| Formula | Space group | Case | Method | Remark | Result |
|---|---|---|---|---|---|
| diamond cubic Si | - | Pt_Si center, in its lowest form at each charge | hybrid DFT (HSE06) | a charge isn't stable at this strain | ΔE_f at -2% biaxial strain in the (001) plane, lowest-energy defect orientation, q = +2, E_F = E_VBM 151 meV; ΔE_f at +2% biaxial strain in the (001) plane, lowest-energy defect orientation, q = +2, E_F = E_VBM 316 meV; formation enthalpy change of the defect in charge state +2 with uniaxial loading along [110] to -1% strain, preferred orientation, Fermi energy at the valence-band edge 142 meV; formation enthalpy change of the defect in charge state +2 with uniaxial loading along [110] to +1% strain, preferred orientation, Fermi energy at the valence-band edge 78 meV |
| zinc-blende GaP | F-43m | vacancy of Ga, in its lowest form at each charge | hybrid DFT (HSE06) | it may have changed its form; not checked against measurements | ΔE_f at -2% biaxial strain in the (001) plane, lowest-energy defect orientation, q = -1, E_F = E_VBM -362 meV |
| 3C-SiC | F-43m | N on C's site next to a vacancy of C, in its lowest form at each charge | hybrid DFT (HSE06) | a charge isn't stable at this strain; not checked against measurements | ΔE_f at -2% biaxial strain in the (001) plane, lowest-energy defect orientation, q = -1, E_F = E_VBM -284 meV; ΔE_f at +2% biaxial strain in the (001) plane, lowest-energy defect orientation, q = -1, E_F = E_VBM -244 meV |